r2SCAN+rVV10 predicts that the band of the antisymmetric C-H stretch of CH3 bonded to Si (4 modes per cell) at the reacting site before the step O-H* + O-SiMe2(NMe2)* → (O)2SiMe2* + HNMe2 (earlier: SiMe2(NMe2)2 binds at O-H and loses NMe2 as HNMe2) on a-SiO2 with 4.1 surface OH sites per nm² (A_cell = 1.5 nm²) (remark: one small patch, and a learned potential made the glass) has a mean bond distance of the stretching bonds of 1.094 Å and an interatomic force constant along the bond axis, from the Cartesian Hessian of 30.1 eV/Å².
B3LYP-D4/C-PCM predicts that the second intermediate in the aqueous cleavage of the Ga-O bond of Ga(OH)2(H2O)-OIn(OH)2(H2O) (a cluster model of an oxide of In, Ga, Zn or Sn, such as IGZO or ITO) by oxalic acid (3 further explicit waters, etchant at 1 mol/L, a path on which the metal first binds the new group; at this point: with the bond whole and a new group other than water on the metal) has a d(Ga–O) for the bond to the leaving group of 2.177 Å.
r2SCAN-D4//rev-vdW-DF2 predicts that SnBr4 in solid form (molecular crystal in the P21/c structure, primitive cell of 4 formula units) (remark: the same calculation in rev-vdW-DF2 missed its lab check on differences between like compounds) has a static-lattice sublimation energy of 56.2 kJ mol⁻¹, a molar sublimation enthalpy Δ_subH_m(298 K) of 51.3 kJ mol⁻¹ and a dispersion component (D4) of the static energy of sublimation of 36.2 kJ mol⁻¹.
transition-state theory on r2SCAN+rVV10 with rev-vdW-DF2's prefactor predicts that an isolated Ag adatom on clean β-Mo2N(001) (remark: this method missed its lab check on barriers; the slab's magnetism may be an artefact) has an adatom hop rate per path along the second-easiest diffusion direction at 25 °C of 0.0059 s⁻¹, an adatom hop rate per path along the second-easiest diffusion direction at 100 °C of 6.2 s⁻¹, an adatom hop rate per path along the second-easiest diffusion direction at 250 °C of 17000 s⁻¹ and an adatom hop rate per path along the second-easiest diffusion direction at 400 °C of 1.4e+06 s⁻¹.
ωB97M(2)//PBE0-D3(BJ) gives the gas-phase reaction Sc2Cp4Cl2 → 2 ScCp2Cl (remark: not checked against measurements) a ΔH_diss at 298 K of 170.6 kJ mol⁻¹.
r2SCAN ΔSCF on r2SCAN+rVV10 geometries predicts that a Cl atom (bonded to Si of the surface; one of 2 alike) of reacted HfCl4 (split into Cl2Hf (on Si) and 2 × Cl (on Si)) on bare Si(100), with buckled dimers (p(2×2)) (coverage 0.85 per nm²) (remark: its lab check passed, but had no case like this; other products may be lower) has a Cl 2p3/2 core ionization energy (relative to the vacuum level of the surface with no adsorbate, calibrated using one experimental peak) of 203.92 eV.
HSE06 predicts that the Pd(Zr) defect in tetragonal ZrO2 (chemical potentials referenced to the elemental phases) (remark: an unsure finite-size correction; a hybrid suits this metal reservoir poorly; not checked against measurements) has a formation energy (charge +6, Fermi level at VBM) of 4.69 eV.
PBE0-D3(BJ)/SMD//B3LYP-D4 with 12 explicit outer waters predicts that the aqueous equilibrium [CdCl3(H2O)3]⁻ + Cl⁻ ⇌ [CdCl4]²⁻ + 3 H2O (remark: the same calculation in ωB97M-V/SMD missed its lab check; the method's mean absolute error on like measurements is 2.2 log units) has a log stability constant (log₁₀ K) at 25 °C of 0.9.